Calculated properties

| Compound | Case | Theory | Remark | Result |
|---|---|---|---|---|
| organosilicate glass (SiCOH) with 25% of the bridging O atoms replaced by CH2 (Si32C16O48H32 supercell) | reaction Si-C + HCl → Si-Cl + H-C of one molecule with one Si-C bond, scission of a representative 1.84 Å bond, with 3 O and 1 C around the attacked silicon and 2 H and 2 Si around the leaving carbon, whose other bonds lie 105°, 106° and 132° from it | r2SCAN on r2SCAN+rVV10 geometries | barely checked against measurements; the glass is a bond-switching model; probably about 0.2 eV too low, to judge by coupled cluster on molecules | transition-state energy (relative to the free gas and the empty glass) 1.91 eV; activation barrier (from the molecule's lowest state beside the bond) 2.08 eV |
| clean (111) surface of copper | reaction Ru(EtCp)2 → Ru(EtCp)* + EtCp* (Ru(EtCp)2 = bis(ethylcyclopentadienyl)ruthenium) at a full inhibitor layer of benzotriazole (bound by benzotriazole → C6H4N3* + ½ H2; 4.7 per nm²), 1.48 nm² supercell | rev-vdW-DF2//r2SCAN+rVV10 | not checked against measurements; a surface atom is drawn up, over an unknown barrier; from a constrained structure, not a true saddle | transition-state energy (relative to the separated reactants) 3.86 eV; activation barrier (from the adsorbed state) 4.39 eV; shift of the transition-state energy by the inhibitor (inhibited less uninhibited surface, each at its best site) 3.76 eV |
| clean (110) surface of tungsten | reaction [C2H3O2]* + HfCp2Me2 → Me* + [C2H3O2]Hf(C5H5)2Me* (HfCp2Me2 = bis(cyclopentadienyl)dimethylhafnium) at a full inhibitor layer of acetic acid (bound by AcOH → C2H3O2* + ½ H2; 7.4 per nm²), 1.48 nm² supercell | r2SCAN+rVV10 | not checked against measurements; from a constrained structure, not a true saddle | transition-state energy (relative to the separated reactants) 6.69 eV; activation barrier (from the adsorbed state) 7.18 eV |
| a-Si3N4 with an areal density of 4.3 per nm² for NH2 and 4.3 per nm² for NH | reaction N-H* + HfCl4 → N-HfCl3* + HCl at a full inhibitor layer of 2,2,6,6-tetramethyl-3,5-heptanedione (enol) (bound by Hthd + NH2* → C11H19O2* + NH3; 1.7 per nm²), less one molecule per cell,, 1.16 nm² supercell | ωB97M-V//r2SCAN+rVV10 | not checked against measurements; its edge-sharing tetrahedra may be unusually reactive; one patch of a glass that a learned potential made; the reference layer relaxed to a lower form; the slab has a lower form | transition-state energy (relative to the separated reactants) -0.98 eV; activation barrier (from the adsorbed state) 1.28 eV; shift of the transition-state energy by the inhibitor (inhibited less uninhibited surface, each at its best site) 0.35 eV; reaction energy (from the separated reactants to the adsorbed products) -1.22 eV; reaction energy (from the separated reactants to the separated products) -0.81 eV |